Compound & Case & Theory & Remark & log10 of an upper limit on the reaction probability per collision at 100 °C in the high-pressure limit & log10 of an upper limit on the reaction probability per collision at 200 °C in the high-pressure limit & log10 of an upper limit on the reaction probability per collision at 300 °C in the high-pressure limit & log10 of an upper limit on the reaction probability per collision at 400 °C in the high-pressure limit \\
\hline
the gas-phase ligand exchange HfH2F2 + AlH3 → HfH3F + AlH2F & - & collision-limit rate theory on ωB97M-V//ωB97X-D3(BJ) & not checked against measurements; no saddle was found, and the real rate may be far lower; the pair may be trapped as a complex & -7.2 & -5.6 & -4.6 & -3.9 \\
gas-phase protolysis Cu(P(CH3)3)(acac) + N2H4 → Cu(P(CH3)3)(NH2NH) + Hacac & Hacac: acetylacetone (enol), acac: acetylacetonate & collision-limit rate theory on ωB97M-V//ωB97X-D3(BJ) & this method missed its lab check on rates; no saddle was found, and the real rate may be far lower & -15.1 & -11.6 & -9.4 & -7.8 \\
WH(O)2Cl + BH3 → WH2(O)2 + BH2Cl (gas-phase ligand exchange) & - & collision-limit rate theory on ωB97M-V//ωB97X-D3(BJ) & not checked against measurements; no saddle was found, and the real rate may be far lower; the pair may be trapped as a complex & -6.9 & -5.4 & -4.5 & -3.8 \\